| crystal | symmetry | case | functional | remark | mean density of states in a window of roughly ±0.4 eV centred on E$_F$ [states/eV per atom] |
|---|---|---|---|---|---|
| intermetallic Ru$_3$IrNi$_2$Al$_6$ | P4mm | Zn-for-Ni substitution (ZnNi) (site 2 of 2), 1 out of 4 | PBEsol | doubtful: the average over energy may be far from the value at the Fermi level itself, and can even change the other way | 0.353 |
| HfTi3N4 | R-3m | W substituting for Hf, 1 in 4 | PBEsol | - | 0.383 |
| intermetallic NaLiPd$_6$ | C2/m | biaxial ε$_∥$ = +2% on (001) ≡ {101}_tet | PBEsol | - | 0.995 |
| rocksalt CGe | - | N-for-C substitution (NC), 1 out of 16 | r2SCAN | - | 0.286 |
| tin germanide SnGe$_2$ | P3m1 | P-for-Ge substitution (PGe) (next to 3 Ge and 1 Sn), 1 out of 16 | PBE+D3(BJ) | - | 0.144 |
| gold antimonide AuSb$_2$ | Pa-3 | neutral Au vacancy defect (VAu), cell size N$_{atoms}$ = 24 | PBEsol | - | 0.471 |
| Al$_4$NSb$_3$ | P-43m | - | PBE | doubtful | 0.317 |
| CNNb$_2$ | P-6m2 | - | PBEsol | - | 0.485 |